DFT results

CO2 on unpassivated amorphous InGaZnO4, molecular adsorption, coverage 0.86 nm⁻² / RPBE-D3//r2SCAN+rVV10 (remark: not checked against measurements; one small patch, and a learned potential made the glass; a bond of the surface opens) / adsorption energy (negative if bound): -0.50 eV
clean (100) surface of TiN, reaction Et2S → C2H5S* + C2H5* (Et2S = diethyl sulfide), in-plane cell area 1.16 nm² / optB88-vdW//r2SCAN+rVV10 (remark: not checked against measurements) / reaction energy from the separated reactants to the adsorbed products, with the surface annealed: -1.50 eV